Calculated properties

Calculations on Na3SbS4 (space group No. 217) with HSE yield a theoretical energy gap of 3.1 eV. With r²SCAN, we obtain for Zr3Mo2Si3B (space group P63/mcm) a theoretical energy gap of 0.0 eV. With r²SCAN, we obtain for Zn2GeO4 (space group I-42d) a theoretical energy gap of 2.6 eV. In experiments on Zn2GeO4 (R-3), the band gap is 4.9 eV (300 K). With HSE, we obtain for Na3SeF (space group No. 221) a theoretical energy gap of 3.2 eV.